Computed values

amorphous multicomponent oxide with In, Ga and Zn cations in a mole ratio of 1:3:2, O atom (bonded to 3 Ga; 2.97 Å from the defect) at an O vacancy holding one H (charge +1; as H on metal; the missing O was bonded to 1 Ga and 3 Zn; nearest metals Zn at 1.9 Å, Zn at 1.9 Å, Ga at 2.4 Å, Zn at 3.0 Å and Ga at 3.4 Å) by LAK on r2SCAN geometries (remark: such values missed their lab check; a learned potential made the glass) -> NQCC C_Q for ¹⁷O -3.62 MHz
monoclinic ZrO2, F_O–Ga_Zr center, charge +1, spin 1/2, on the O site with 3 Zr at a mean 2.09 Å, about C1 symmetry, nucleus: F with 2 Zr at 2.10 to 2.12 Å and 1 Ga at 2.40 Å, part of the defect, 2.78 Å from the atom with the most spin by HSE06 (remark: a lower, rearranged state exists; in a test radical the isotropic part was over 25% off the all-electron value) -> smallest-magnitude principal value of the ¹⁹F hyperfine tensor 5.20 MHz, ¹⁹F hyperfine A-tensor eigenvalue with the second-largest absolute value -7.09 MHz, ¹⁹F hyperfine A-tensor eigenvalue with the largest absolute value -7.65 MHz, core-electron contribution A1c to the ¹⁹F Fermi contact term -0.83 MHz
single GaSe-type AlSe layer on a single PtSe2 layer in parallel orientation and AbC AbbA registry, sites labeled bottom to top, uppercase for anions and lowercase for cations, strained to the same lattice parameter by rev-vdW-DF2 with spin-orbit coupling (remark: not checked against measurements) -> theoretical energy band gap 1.06 eV
a-InZnO (In:Zn = 1:5), O atom (bonded to 4 Zn; 3.50 Å from the defect) at an O vacancy (charge 0; the missing O was bonded to 4 Zn; nearest metals Zn at 1.7 Å, Zn at 1.7 Å, Zn at 1.8 Å, Zn at 2.4 Å and Zn at 3.2 Å) by r2SCAN (remark: such values missed their lab check; a learned potential made the glass) -> NQCC C_Q for ¹⁷O -2.12 MHz, quadrupolar asymmetry 0.38